According to TASK, an O vacancy in the near-interface region of amorphous Al2O3 on (001)-oriented bixbyite In2O3 (5.1 Å into the amorphous Al2O3 from interface 2, at a site bonded to 3 Al) (remark: one site in one model; shallow levels aren't counted; a nearby site is lower; a lower state of another sort isn't counted; the defect moves or rebonds away from this site; a lower structure may be missing) has an energetically favored defect charge across the full bandgap of bixbyite In2O3 of 2 e.